DFT results

Q: What does HSE give for an O vacancy near the interface of HfO2/SiO2 on Si(001) (0.1 Å into the amorphous HfO2 from interface 2, the first interface of SiO2 with HfO2, at a site bonded to 2 Hf + 1 Si) (remark: one site in one model; one charge is only metastable; the glass itself may hold the carrier; a nearby site is lower; a lower state of another sort isn't counted; the defect moves or rebonds away from this site; not converged with the cell's size; this method missed its lab check)?
A: The (+1/0) charge transition level above the Si VBM is -0.18 eV, the trap depth below the Si conduction band, +1/0 transition is 1.30 eV, the (+1/0) charge transition level above the a-SiO₂ VBM is 3.33 eV, the trap depth below the conduction band of amorphous SiO₂, +1/0 transition is 4.14 eV, the (+1/0) charge transition level above the a-HfO₂ VBM is 3.02 eV and the trap depth below the conduction band of amorphous HfO₂, +1/0 transition is 2.53 eV.

Q: What does r²SCAN give for a silicon monovacancy near the interface of SiO₂ with the (110) face of silicon (2.9 Å on the Si side of interface 1, site bonded to 4 Si atoms) (remark: one site in one model; the same calculation in HSE06 missed its lab check)?
A: The (0/-1) charge transition level above the Si VBM is 0.49 eV.

Task: estimate the r²SCAN result for missing O atom near the interface of an Al₂O₃ film on Si(001) (d = 4.3 Å into a-Al₂O₃ from interface #1, Si(001) (upper face)/Al₂O₃, site CN = 3 (to Al)) (remark: one site in one model; one charge is only metastable; includes a wider rearrangement of the stack; not converged with the cell's size; an unsure charge correction; a lower structure may be missing; the same calculation in HSE06 missed its lab check).
Answer: (+2/+1) charge transition level above the Si VBM 1.68 eV

Task: estimate the HISS result for interstitial H near the interface of Si4O5N2 on Si(001) (4.3 Å into the amorphous Si4O5N2 from interface 1, bonded to 1 N at charge +1, bonded to 1 Si at charge -1) (remark: one site in one model; one charge is only metastable; the same calculation in HSE06 missed its lab check).
Answer: (+1/0) charge transition level above the Si VBM 1.87 eV and (0/-1) charge transition level above the Si VBM -0.21 eV

Task: estimate the HSE result for missing N atom near the interface of a Si₃N₄ film on Si(111) (at a depth of 2.9 Å in amorphous Si₃N₄ from interface 2, 3-fold coordinated by Si) (remark: one site in one model; one charge is only metastable; includes a wider rearrangement of the stack; this method missed its lab check).
Answer: (0/-1) charge transition level above the Si VBM -0.92 eV, trap depth below the Si conduction band, 0/-1 transition 2.05 eV, (0/-1) charge transition level above the a-Si₃N₄ VBM 0.41 eV and trap depth below the conduction band of amorphous Si₃N₄, 0/-1 transition 4.04 eV

Task: estimate the HISS result for a Si dangling bond (backed by two Si and one O) with P in place of the Si near the interface of HfO2 on Si(001) (0.5 Å into the Si from interface 1, the upper (001) face of Si against HfO2) (remark: one site in one model; a metastable level in HSE06; the same calculation in HSE06 missed its lab check).
Answer: (-1/-2) charge transition level above the Si VBM 1.08 eV